Calculated properties

ordered In0.2Al0.4Ga0.4Sb0.6As0.4 (#8) was studied in DFT-PBEsol, where its ΔHf equals -0.2 eV per atom.
barium bismuth hydride (Ba2BiH) (#129) was studied in vdW-DF3-opt2, where its ΔHf equals -0.9 eV per atom.
Within SevenNet-l3i5 (machine-learned potential), intermetallic Y3TiCo8 (#160) is found to have a ΔHf of -0.2 eV per atom.
Ge1 Li2 Te3 (#9) was studied in DFT-PBEsol, where its ΔHf equals -0.5 eV per atom.
ZrWS3Se (Pm) was studied in TM (remark: doubtful: it includes the strain energy of another functional's geometry), where its ΔHf equals -1.0 eV per atom.
Within DFT-HSE06, yttrium rhodium silicide (YRh4Si6) (#121) (remark: doubtful: it includes the strain energy of another functional's geometry) is found to have a ΔHf of -0.9 eV per atom.
aluminum oxide (Al3O) (#182) was studied in RPA@r²SCAN, where its ΔHf equals -0.7 eV per atom.
Within MS0, Mg6 S1 Se1 Te4 (#156) (remark: doubtful: it includes the strain energy of another functional's geometry) is found to have a ΔHf of -1.1 eV per atom.
intermetallic ZrNi8 (#139) was studied in DFT-PBEsol, where its ΔHf equals -0.2 eV per atom.
Within PET-OMat-S (machine-learned potential), ordered Zn0.375Cd0.625Se0.5Te0.5 (#8) is found to have a ΔHf of -0.5 eV per atom.
Within DFT-PBEsol, Cu1 Hg2 Mg2 S8 Zn3 (#6) is found to have a ΔHf of -0.7 eV per atom.
Within DFT-PBEsol, barium gold germanide (Ba2Au3Ge) (#44) is found to have a ΔHf of -0.7 eV per atom.